neutral S atom interacting with a neutral Ba atom in vacuum, lowest electronic state found, relative to the separate atoms
functional: scalar-relativistic CCSD(T)
remark: not checked against measurements
pair potential V(r) at r = 0.4 Å: 2894.4 eV
pair potential V(r) at r = 0.45 Å: 2107.0 eV
pair potential V(r) at r = 0.5 Å: 1581.7 eV
pair potential V(r) at r = 0.6 Å: 928.1 eV
pair potential V(r) at r = 0.7 Å: 561.9 eV
pair potential V(r) at r = 0.8 Å: 363.3 eV